{"compound": "Hg3BeS4", "space_group": "I-42m, no. 121", "method": "the study of doping limits (r²SCAN, against HSE06's band edges)", "n-type doping limit below the CBM [eV]": -0.30, "p-type doping limit relative to the valence band maximum [eV]": 0.17, "larger of the doping-limit offsets EC − E_lim(n) and E_lim(p) − EV [eV]": 0.17}
{"compound": "Pb6Ta8O25", "space_group": "C2", "method": "the study of doping limits (r²SCAN, against HSE06's band edges)", "n-type doping limit below the CBM [eV]": 0.26, "p-type doping limit relative to the valence band maximum [eV]": 0.49}
{"compound": "Ca3UO6", "space_group": "R-3, no. 148", "method": "the study of doping limits (r²SCAN, against HSE06's band edges)", "n-type doping limit below the CBM [eV]": -0.524, "p-type doping limit relative to the valence band maximum [eV]": 0.80}
{"compound": "Na2PtS2", "space_group": "Cmc2_1, no. 36", "method": "the study of doping limits (r²SCAN, against HSE06's band edges)", "n-type doping limit below the CBM [eV]": 0.313, "p-type doping limit relative to the valence band maximum [eV]": -0.68}
{"compound": "CuHg2InS4", "space_group": "Pmn2_1, no. 31", "method": "the study of doping limits (r²SCAN, against HSE06's band edges)", "n-type doping limit below the CBM [eV]": -0.23, "p-type doping limit relative to the valence band maximum [eV]": 0.44, "larger of the doping-limit offsets EC − E_lim(n) and E_lim(p) − EV [eV]": 0.44}
{"compound": "Cd2Sn2AsP3", "space_group": "C2, no. 5", "method": "the study of doping limits (r²SCAN, against HSE06's band edges)", "n-type doping limit below the CBM [eV]": -0.50, "p-type doping limit relative to the valence band maximum [eV]": 0.11}
{"compound": "spinel Y2MgS4", "space_group": "Fd-3m, no. 227", "method": "the study of doping limits (r²SCAN, against HSE06's band edges)", "n-type doping limit below the CBM [eV]": -0.69, "p-type doping limit relative to the valence band maximum [eV]": 0.79}
{"compound": "MgIn2SnN4", "space_group": "I-42m, no. 121", "method": "the study of doping limits (r²SCAN, against HSE06's band edges)", "n-type doping limit below the CBM [eV]": -0.98, "p-type doping limit relative to the valence band maximum [eV]": 1.37, "larger of the doping-limit offsets EC − E_lim(n) and E_lim(p) − EV [eV]": 1.37}
{"compound": "RhSbSe", "space_group": "P2_13, no. 198", "method": "the study of doping limits (r²SCAN, against HSE06's band edges)", "n-type doping limit below the CBM [eV]": -0.74, "p-type doping limit relative to the valence band maximum [eV]": -0.21}
{"compound": "KAg2SbS4", "space_group": "I-42m", "method": "the study of doping limits (r²SCAN, against HSE06's band edges)", "n-type doping limit below the CBM [eV]": 0.50}
{"compound": "Ca3MoO6", "space_group": "R-3, no. 148", "method": "the study of doping limits (r²SCAN, against HSE06's band edges)", "n-type doping limit below the CBM [eV]": -0.48, "p-type doping limit relative to the valence band maximum [eV]": 1.51, "lower of the two doping limits, each measured into the gap from its band edge [eV]": -0.48}
{"compound": "Tl2Ag2GeTe4", "space_group": "Ibam, no. 72", "method": "the study of doping limits (r²SCAN, against HSE06's band edges)", "n-type doping limit below the CBM [eV]": -0.43}
{"compound": "Cd3BeSe4", "space_group": "P-43m, no. 215", "method": "the study of doping limits (r²SCAN, against HSE06's band edges)", "n-type doping limit below the CBM [eV]": -0.38, "p-type doping limit relative to the valence band maximum [eV]": -0.12}
{"compound": "Cd2Ge2As3P", "space_group": "C2, no. 5", "method": "the study of doping limits (r²SCAN+rVV10, against HSE06's band edges)", "n-type doping limit below the CBM [eV]": -0.36, "p-type doping limit relative to the valence band maximum [eV]": -0.24}
{"compound": "Sr4SnN4", "space_group": "P-1", "method": "the study of doping limits (r²SCAN, against HSE06's band edges)", "n-type doping limit below the CBM [eV]": -0.57, "p-type doping limit relative to the valence band maximum [eV]": 1.06}
{"compound": "MoSeS", "space_group": "P-3m1, no. 164", "method": "the study of doping limits (r²SCAN+rVV10, against HSE06's band edges)", "n-type doping limit below the CBM [eV]": -1.00}
{"compound": "Sr2CaMoO6", "space_group": "P2_1/c, no. 14", "method": "the study of doping limits (r²SCAN, against HSE06's band edges)", "n-type doping limit below the CBM [eV]": -0.57, "p-type doping limit relative to the valence band maximum [eV]": 1.72, "lower of the two doping limits, each measured into the gap from its band edge [eV]": -0.57}
{"compound": "HgZn3Se4", "space_group": "Pmn2_1, no. 31", "method": "the study of doping limits (r²SCAN+rVV10, against HSE06's band edges)", "n-type doping limit below the CBM [eV]": 0.067, "p-type doping limit relative to the valence band maximum [eV]": -0.43}
{"compound": "La3Au3Sb4", "space_group": "I-43d, no. 220", "method": "the study of doping limits (r²SCAN, against HSE06's band edges)", "n-type doping limit below the CBM [eV]": -0.28, "p-type doping limit relative to the valence band maximum [eV]": -0.36}
{"compound": "Ag3NSeO3", "space_group": "R3c, no. 161", "method": "the study of doping limits (r²SCAN, against HSE06's band edges)", "n-type doping limit below the CBM [eV]": 1.34, "p-type doping limit relative to the valence band maximum [eV]": 2.10}
{"compound": "BaCu2Te2", "space_group": "Pnma, no. 62", "method": "the study of doping limits (r²SCAN+rVV10, against HSE06's band edges)", "n-type doping limit below the CBM [eV]": 1.05, "p-type doping limit relative to the valence band maximum [eV]": -0.66}
{"compound": "CsIn5S8", "space_group": "C2/m", "method": "the study of doping limits (r²SCAN, against HSE06's band edges)", "n-type doping limit below the CBM [eV]": 0.28}
{"compound": "Sm2Pt2O7 pyrochlore", "method": "the study of doping limits (r²SCAN, against HSE06's band edges)", "n-type doping limit below the CBM [eV]": -0.06, "p-type doping limit relative to the valence band maximum [eV]": -0.79}
{"compound": "GeAs2Te4", "space_group": "R-3m, no. 166", "method": "the study of doping limits (r²SCAN+rVV10, against HSE06's band edges)", "n-type doping limit below the CBM [eV]": 0.50, "p-type doping limit relative to the valence band maximum [eV]": -0.12}
{"compound": "CdIn4P4S", "space_group": "R3m, no. 160", "method": "the study of doping limits (r²SCAN, against HSE06's band edges)", "n-type doping limit below the CBM [eV]": -0.204, "p-type doping limit relative to the valence band maximum [eV]": 0.38}
{"compound": "Ca6N2Te3", "space_group": "R-3c, no. 167", "method": "the study of doping limits (r²SCAN+rVV10, against HSE06's band edges)", "n-type doping limit below the CBM [eV]": 0.04, "p-type doping limit relative to the valence band maximum [eV]": 0.28}
{"compound": "Ag2CdGeTeSe3", "space_group": "Cm, no. 8", "method": "the study of doping limits (r²SCAN+rVV10, against HSE06's band edges)", "n-type doping limit below the CBM [eV]": 0.13, "p-type doping limit relative to the valence band maximum [eV]": 0.05, "lower of the two doping limits, each measured into the gap from its band edge [eV]": 0.05}
{"compound": "ScSbO4", "space_group": "Cmmm, no. 65", "method": "the study of doping limits (r²SCAN, against HSE06's band edges)", "n-type doping limit below the CBM [eV]": -0.10, "p-type doping limit relative to the valence band maximum [eV]": 1.77, "lower of the two doping limits, each measured into the gap from its band edge [eV]": -0.10}
{"compound": "RbAgZrS3", "space_group": "Cmc2_1, no. 36", "method": "the study of doping limits (r²SCAN, against HSE06's band edges)", "n-type doping limit below the CBM [eV]": 0.84}
{"compound": "Cu2MgSnTe4", "space_group": "I-42m, no. 121", "method": "the study of doping limits (r²SCAN, against HSE06's band edges)", "n-type doping limit below the CBM [eV]": 0.40, "p-type doping limit relative to the valence band maximum [eV]": 0.05}
{"compound": "Li2ZnSiTe4", "space_group": "I-42m", "method": "the study of doping limits (r²SCAN, against HSE06's band edges)", "n-type doping limit below the CBM [eV]": 0.79, "p-type doping limit relative to the valence band maximum [eV]": 0.49, "larger of the doping-limit offsets EC − E_lim(n) and E_lim(p) − EV [eV]": 0.79}
{"compound": "Ag2CdSiTe4", "space_group": "I-42m, no. 121", "method": "the study of doping limits (r²SCAN, against HSE06's band edges)", "n-type doping limit below the CBM [eV]": 0.58, "p-type doping limit relative to the valence band maximum [eV]": 0.06}